Calculated properties

Q: What does SevenNet-0 (machine-learned potential) give for CoNi$_2$Si$_2$ in I4/mmm, No. 139?
A: The E$_{form}$ is -0.17 eV per atom.

Q: What does r²SCAN give for Al$_7$Bi$_3$As$_2$Sb$_2$ in R3m, No. 160?
A: The E$_{form}$ is -0.20 eV per atom.

Q: What does PBEsol give for Pt$_4$Cu$_5$Al$_3$ in P3m1, No. 156?
A: The E$_{form}$ is -0.46 eV per atom.

Task: estimate the r2SCAN+rVV10 result for Ca$_2$SnI$_6$ in R$\bar{3}$m, No. 166.
Answer: E$_{form}$ -1.67 eV per atom

Task: estimate the PET-OMAD-S (machine-learned potential) result for Pt3PdS8 in R-3m (remark: doubtful: it includes the strain energy of another functional's geometry).
Answer: E$_{form}$ -0.37 eV per atom

Q: What does PET-MAD-S 1.6 (machine-learned potential) give for Ga$_3$AsSb$_2$ in Cm, No. 8?
A: The E$_{form}$ is 0.06 eV per atom.

Task: estimate the HSE06 result for NbVRh6 in P-6m2 (remark: doubtful: it includes the strain energy of another functional's geometry).
Answer: E$_{form}$ -0.57 eV per atom

Q: What does BLYP+D3(BJ) give for Mg$_3$HgZn$_2$S$_6$ in Cm, No. 8 (remark: doubtful: it includes the strain energy of another functional's geometry)?
A: The E$_{form}$ is -1.24 eV per atom.

Task: estimate the AM05 result for monoclinic Cu2BiYTe4 in P2/m, monoclinic.
Answer: E$_{form}$ -0.46 eV per atom

Q: What does r²SCAN give for SrLaVO4 in I4mm?
A: The E$_{form}$ is -3.22 eV per atom.

Task: estimate the HSE06 result for HfIrAg in Cmcm, No. 63.
Answer: E$_{form}$ -0.51 eV per atom

Task: estimate the PET-MAD-S 1.6 (machine-learned potential) result for ZrTa$_7$C$_4$ in Pm, No. 6.
Answer: E$_{form}$ -0.70 eV per atom